Simulation summary

RbNdTa2O7 (space group P4/mmm) by r²SCAN -> O 2p orbital occupancy per atom 4.9, mean energy of the filled oxygen 2p states measured from the valence band edge -2.46 eV
KAg3ZrS4 (space group P-43m) by r²SCAN+rVV10 -> electric field gradient V_zz at K 0.00 ×10²¹ V/m², electric field gradient V_zz at Ag -3.61 ×10²¹ V/m², silver electric field gradient (EFG) asymmetry parameter 0.00, electric field gradient V_zz at Zr 0.00 ×10²¹ V/m², electric field gradient V_zz at S -5.96 ×10²¹ V/m², sulfur electric field gradient (EFG) asymmetry parameter 0.00
TlNiAtO6 (space group P312) by r²SCAN+U -> saturation magnetisation μ_0M_s 0.20 T, electron spin polarisation at ε_F 86 %
Cu2Ti3Sb(PO4)6 (space group R3) by r²SCAN+U -> saturation magnetisation μ_0M_s 0.026 T
Ni2FeTe6 (space group C2/m) by r²SCAN+rVV10 -> minimum iron–tellurium bond distance d_min 2.56 Å, minimum nickel–tellurium bond distance d_min 2.56 Å
Hf5N4 (space group R-3m) by r²SCAN (remark: elastically unstable) -> theoretical density 13.6 g/cm3
Ca2Al2SnSi6O18(OH)2·2H2O (space group P21/c) by HSE06 -> calculated band gap 6.42 eV
L11 NiCu by r²SCAN -> mean Ni spin moment together with the spin it induces in its surroundings 0.37 μB